First-principles data

Calculations on (Be, Zr) co-doped layered hexagonal GaN with 16.7% Be and 16.7% Zr on the cation sites, layers held flat (σ = 0, single SQS configuration, Ga32Be8Zr8N48) with r2SCAN+rVV10 yield an effective coordination number of gallium of 3.5, a mean Ga bond length of 1.940 angstrom, an effective coordination number of beryllium of 3.0, a mean Be bond length of 1.757 angstrom, an effective coordination number of zirconium of 4.2 and a mean Zr bond length of 2.084 angstrom.

Calculations on (Zn, Sn) co-doped layered hexagonal GaN with 16.7% Zn and 16.7% Sn on the cation sites, layers held flat (σ = 0, single SQS configuration, Ga32Zn8Sn8N48) with r2SCAN+rVV10 yield an effective coordination number of gallium of 3.5, a mean Ga bond length of 1.946 angstrom, an effective coordination number of zinc of 3.3, a mean Zn bond length of 2.001 angstrom, an effective coordination number of tin of 4.4 and a mean Sn bond length of 2.086 angstrom.

Calculations on Gd-doped layered hexagonal GaN (33.3% of cation sites, layers held flat) (film constrained in plane to the (0001) net of the wurtzite phase, equibiaxial strain -3%, alloy modeled by one Ga32Gd16N48 SQS) with r2SCAN+rVV10 yield an effective coordination number of gallium of 3.3, a mean Ga bond length of 1.890 angstrom, an effective coordination number of gadolinium of 4.2, a mean Gd bond length of 2.287 angstrom, an effective coordination number of nitrogen of 2.8 and a mean N bond length of 1.935 angstrom.

With r2SCAN+rVV10, we obtain for (Be, Si) co-doped layered hexagonal GaN with 16.7% Be and 16.7% Si on the cation sites, layers held flat (σ = 0, single SQS configuration, Ga32Be8Si8N48) an effective coordination number of gallium of 3.5, a mean Ga bond length of 1.921 angstrom, an effective coordination number of beryllium of 2.9, a mean Be bond length of 1.715 angstrom, an effective coordination number of silicon of 3.6 and a mean Si bond length of 1.767 angstrom.

Calculations on cubic zinc-blende GaN with 6.25% of the cations substituted by Mg and 2.08% by Mo (σ = 0, single SQS configuration, Ga44Mg3MoN48) with r2SCAN+rVV10 yield an effective coordination number of gallium of 4.0, a mean Ga bond length of 1.945 angstrom, an effective coordination number of magnesium of 3.9, a mean Mg bond length of 2.038 angstrom, an effective coordination number of molybdenum of 4.0 and a mean Mo bond length of 1.866 angstrom.

Calculations on layered hexagonal (held flat) GaN with Mg on 16.7% of the cation sites and Si on 16.7% of the cation sites (clamped to the wurtzite phase's (0001) plane at -2% biaxial strain, one quasi-random Ga32Mg8Si8N48 cell) with r2SCAN+rVV10 yield an effective coordination number of gallium of 3.2, a mean Ga bond length of 1.834 angstrom, an effective coordination number of magnesium of 3.6, a mean Mg bond length of 1.957 angstrom, an effective coordination number of silicon of 3.3 and a mean Si bond length of 1.696 angstrom.

With r2SCAN+rVV10, we obtain for zinc blende GaN with Mg on 25% of the cation sites and Mo on 8.33% of the cation sites (stress-free, one quasi-random Ga32Mg12Mo4N48 cell) an effective coordination number of gallium of 3.8, a mean Ga bond length of 1.947 angstrom, an effective coordination number of magnesium of 3.8, a mean Mg bond length of 2.047 angstrom, an effective coordination number of molybdenum of 4.0 and a mean Mo bond length of 1.867 angstrom.

Calculations on wurtzite GaN co-doped with Be (25% of cation sites) and Zr (25% of cation sites) (σ = 0, single SQS configuration, Ga24Be12Zr12N48) with r2SCAN+rVV10 yield an effective coordination number of gallium of 3.9, a mean Ga bond length of 1.948 angstrom, an effective coordination number of beryllium of 3.5, a mean Be bond length of 1.772 angstrom, an effective coordination number of zirconium of 4.2 and a mean Zr bond length of 2.086 angstrom.